We ran r²SCAN on orthorhombic Ra(HF2)2 (Fddd) and found that its number of 1s electrons per hydrogen atom in filled states is 0.3, its occupied H 1s band center relative to the valence band maximum is -4.57 eV, its number of 2p electrons per fluorine atom in filled states is 5.7 and its occupied F 2p band center relative to the valence band maximum is -0.96 eV.
When rhombohedral Cu2Au4GaSb (R-3m) is calculated with r²SCAN, the number of 4p electrons per gallium atom in filled states is 2.6, the gallium 4p band centre (filled states only, Fermi level at zero) is -4.62 eV, the number of 5s electrons per antimony atom in filled states is 1.9, the antimony 5s band centre (filled states only, Fermi level at zero) is -9.40 eV, the number of 5p electrons per antimony atom in filled states is 3.6 and the antimony 5p band centre (filled states only, Fermi level at zero) is -3.92 eV.
We ran r²SCAN on NbPd14In (P4/mmm) and found that its number of 4d electrons per niobium atom in filled states is 3.8, its niobium 4d band centre (filled states only, Fermi level at zero) is -3.36 eV, its number of 4d electrons per palladium atom in filled states is 9.3, its palladium 4d band centre (filled states only, Fermi level at zero) is -2.66 eV, its number of 5s electrons per indium atom in filled states is 1.1 and its indium 5s band centre (filled states only, Fermi level at zero) is -6.60 eV.
We ran r²SCAN on SrMg2Pd2 (I4/mmm) and found that its number of 4d electrons per palladium atom in filled states is 9.7 and its palladium 4d band centre (filled states only, Fermi level at zero) is -2.97 eV.
When MgRh6Sb4 (P-6m2) is calculated with r²SCAN, the number of 4d electrons per rhodium atom in filled states is 8.5, the rhodium 4d band centre (filled states only, Fermi level at zero) is -2.65 eV, the number of 5s electrons per antimony atom in filled states is 1.5, the antimony 5s band centre (filled states only, Fermi level at zero) is -10.58 eV, the number of 5p electrons per antimony atom in filled states is 3.3 and the antimony 5p band centre (filled states only, Fermi level at zero) is -4.53 eV.
When monoclinic CaFe3O(PO4)3 (P21/m) is calculated with r2SCAN+U, the number of 3d electrons per iron atom in filled states is 5.6, the occupied Fe 3d band center relative to the valence band maximum is -5.67 eV, the number of 3p electrons per phosphorus atom in filled states is 1.0, the occupied P 3p band center relative to the valence band maximum is -5.27 eV, the number of 2p electrons per oxygen atom in filled states is 5.1 and the occupied O 2p band center relative to the valence band maximum is -3.02 eV.
When cubic V6FeGa (Pm-3) is calculated with r²SCAN, the number of 3d electrons per vanadium atom in filled states is 4.0, the vanadium 3d band centre (filled states only, Fermi level at zero) is -1.71 eV, the number of 3d electrons per iron atom in filled states is 6.8, the iron 3d band centre (filled states only, Fermi level at zero) is -2.45 eV, the number of 4s electrons per gallium atom in filled states is 1.2 and the gallium 4s band centre (filled states only, Fermi level at zero) is -7.57 eV.
When rhombohedral HfTaC2 (R-3m) is calculated with r²SCAN, the number of 5d electrons per hafnium atom in filled states is 2.8, the number of 5d electrons per tantalum atom in filled states is 3.6, the number of 2p electrons per carbon atom in filled states is 3.4 and the carbon 2p band centre (filled states only, Fermi level at zero) is -4.19 eV.
We ran r²SCAN on tetragonal Y7Co4InGe12 (P4/m) and found that its number of 4d electrons per yttrium atom in filled states is 2.2, its yttrium 4d band centre (filled states only, Fermi level at zero) is -2.74 eV, its number of 3d electrons per cobalt atom in filled states is 8.0, its cobalt 3d band centre (filled states only, Fermi level at zero) is -1.74 eV, its number of 5s electrons per indium atom in filled states is 1.1 and its indium 5s band centre (filled states only, Fermi level at zero) is -6.12 eV.
We ran r2SCAN+rVV10 on rhombohedral SrHgI2 (R-3m) and found that its number of 5d electrons per mercury atom in filled states is 10, its occupied Hg 5d band center relative to the valence band maximum is -4.12 eV, its number of 5p electrons per iodine atom in filled states is 5.7 and its occupied I 5p band center relative to the valence band maximum is -1.95 eV.
We ran r²SCAN on tetragonal BaAuGa2Ge (I4mm) and found that its number of 4p electrons per gallium atom in filled states is 2.2, its gallium 4p band centre (filled states only, Fermi level at zero) is -3.46 eV, its number of 4s electrons per germanium atom in filled states is 1.5, its germanium 4s band centre (filled states only, Fermi level at zero) is -8.33 eV, its number of 4p electrons per germanium atom in filled states is 3.1 and its germanium 4p band centre (filled states only, Fermi level at zero) is -2.86 eV.
When Na2DyWO4(PO4) (Ibca) is calculated with r²SCAN, the number of 2p electrons per oxygen atom in filled states is 4.9 and the occupied O 2p band center relative to the valence band maximum is -1.88 eV.
We ran r2SCAN+rVV10 on wurtzite-stannite Ag2HgSnS4 and found that its number of 5p electrons per tin atom in filled states is 2.0, its number of 3p electrons per sulfur atom in filled states is 4.8 and its occupied S 3p band center relative to the valence band maximum is -3.14 eV.
We ran r²SCAN on tetragonal Hf4CoZn3 (P4/mmm) and found that its number of 5d electrons per hafnium atom in filled states is 3.5, its hafnium 5d band centre (filled states only, Fermi level at zero) is -2.07 eV, its number of 3d electrons per cobalt atom in filled states is 7.7, its cobalt 3d band centre (filled states only, Fermi level at zero) is -2.52 eV, its number of 3d electrons per zinc atom in filled states is 9.9 and its zinc 3d band centre (filled states only, Fermi level at zero) is -7.40 eV.
When monoclinic Rb4AgAuBi2 (C2/m) is calculated with r2SCAN+rVV10, the number of 6s electrons per bismuth atom in filled states is 1.8, the occupied Bi 6s band center relative to the valence band maximum is -9.84 eV, the number of 6p electrons per bismuth atom in filled states is 4.4 and the occupied Bi 6p band center relative to the valence band maximum is -0.99 eV.
We ran r²SCAN on monoclinic GaPO4 (P21) and found that its number of 2p electrons per oxygen atom in filled states is 5.0 and its occupied O 2p band center relative to the valence band maximum is -2.40 eV.